Within DFT (r2SCAN), the neutral Ga self-interstitial in GaHf2N (space group #194) (32-atom simulation cell) is found to have a largest shift of a host atom of 0.895 Å.

Te incorporated on the As sublattice (site 1 of 2) in Sc6P2As3Sb (space group #2) (1-in-9 replacement) was studied in hybrid DFT (HSE06), where its density of states within about 0.4 eV of the Fermi level equals 0.115 states/eV per atom.

The (100) surface of Zr2TiSi2 (space group P4/mbm) (10.2 Å film) was studied in hybrid DFT (HSE06), where its work function equals 3.4 eV.

Sb substituting for Te (next to 1 Ag and 3 Ga) in AgGaTe2 (space group R3m) (1 in 14) was studied in SevenNet-0 (machine-learned potential), where its substitution energy equals 0.4 eV.